The reaction Cl(surface) + 1/2 F2(g) → F(surface) + 1/2 Cl2(g) on Ge(100) 2×1 with both atoms of every dimer bearing one Cl, and F in place of 3.1 Cl per nm² (lateral cell area of 1.28 nm²) was studied in r2SCAN+rVV10 (remark: this method missed its lab check on metals), where its integral reaction energy at this coverage, averaged from zero coverage equals -1.51 eV.
The reaction HBr(g) → HBr(surface, split or whole) on initially bare amorphous Al2O3 surface at an adsorbed HBr coverage of 9.9 nm⁻² (lateral cell area of 1.11 nm²) was studied in HSE06//r2SCAN+rVV10 (remark: not checked against measurements; a rebuilt layer, which a real surface needn't reach; one patch of a glass that a learned potential made), where its integral reaction energy at this coverage, averaged from zero coverage equals -0.95 eV and its incremental reaction energy, averaged from 7.2 per nm² up to this coverage equals -0.46 eV.
The reaction HBr(g) → HBr(surface, split or whole) on pristine monoclinic WO3(001) slab after adding 5.5 HBr per nm² as adsorbate (lateral cell area of 1.08 nm²) was studied in r2SCAN+rVV10 (remark: not checked against measurements), where its integral reaction energy at this coverage, averaged from zero coverage equals -0.90 eV and its incremental reaction energy, averaged from 3.7 per nm² up to this coverage equals -0.71 eV.
The reaction H(surface) + 1/2 I2(g) → I(surface) + 1/2 H2(g) on Si(110), H-capped at every top Si atom, with I in place of 9.6 H per nm² (lateral cell area of 1.25 nm²) was studied in RPBE//r2SCAN+rVV10 (remark: r2SCAN+rVV10 missed its lab check on metals; a rebuilt layer, which a real surface needn't reach), where its integral reaction energy at this coverage, averaged from zero coverage equals -0.07 eV.
The reaction H(g) → H(surface) on initially bare Co(0001), after adsorbing 1.6 H per nm² (0.63 nm² cell) was studied in RPBE//r2SCAN+rVV10 (remark: r2SCAN+rVV10 missed its lab check; its electronic state is in doubt), where its integral reaction energy at this coverage, averaged from zero coverage equals -2.68 eV.
Within HSE06//r2SCAN+rVV10, the reaction H(surface) + 1/2 Cl2(g) → Cl(surface) + 1/2 H2(g) on 4H-SiC(0001) (top Si atoms each bonded to one H) after replacing 1.0 H/nm² with Cl (lateral cell area of 0.98 nm²) (remark: r2SCAN+rVV10 missed its lab check on metals; on the hexagonally stacked one of this polytype's two terraces) is found to have an integral reaction energy at this coverage, averaged from zero coverage of -1.71 eV.
Within r2SCAN+rVV10, the reaction 1/2 O2(g) → O(surface) on initially bare Nb(110), after adsorbing 6.5 O per nm² (0.92 nm² cell) (remark: this method missed its lab check) is found to have an integral reaction energy at this coverage, averaged from zero coverage of -5.18 eV and an incremental reaction energy, averaged from 4.3 per nm² up to this coverage of -5.06 eV.
Within r2SCAN+rVV10, the reaction S(g) → S(surface) on rearranged form of bare C54-TiSi2(001), after adsorbing 5.1 S per nm² (1.57 nm² cell) (remark: not checked against measurements; a rebuilt layer, which a real surface needn't reach) is found to have an integral reaction energy at this coverage, averaged from zero coverage of -5.24 eV.
The reaction H(surface) + 1/2 Br2(g) → Br(surface) + 1/2 H2(g) on diamond(100)-(2×1), with one H on each dimer atom, after replacing 7.9 H per nm² by Br (lateral cell area of 1.01 nm²) was studied in HSE06//r2SCAN+rVV10 (remark: r2SCAN+rVV10 missed its lab check on metals), where its integral reaction energy at this coverage, averaged from zero coverage equals 0.60 eV.
Within RPA@PBEsol//r2SCAN+rVV10, the reaction HF(g) → HF(surface, split or whole) on HF-adsorbed β-Si3N4(0001) (rearranged, initially clean, 2.7 molecules/nm²) (lateral cell area of 1.50 nm²) (remark: not checked against measurements; a rebuilt layer, which a real surface needn't reach; its edge-sharing tetrahedra may be unusually reactive) is found to have an integral reaction energy at this coverage, averaged from zero coverage of -3.98 eV.
Within RPBE//r2SCAN+rVV10, the reaction HF(g) → HF(surface, split or whole) on fluorinated bixbyite Y2O3(111), with 3.1 bridging F per nm², after adsorbing 4.1 HF per nm² (1.94 nm² cell) (remark: not checked against measurements; a rebuilt layer, which a real surface needn't reach) is found to have an integral reaction energy at this coverage, averaged from zero coverage of -1.57 eV and an incremental reaction energy, averaged from 3.1 per nm² up to this coverage of -1.35 eV.
Within r2SCAN+rVV10, the reaction Br(g) → Br(surface) on Mo(100) surface carrying 5.1 adsorbed bromine atoms per nm², with no termination before adsorption (lateral cell area of 0.79 nm²) (remark: this method missed its lab check; r2SCAN+rVV10's magnetism here may be an artefact) is found to have an integral reaction energy at this coverage, averaged from zero coverage of -4.41 eV.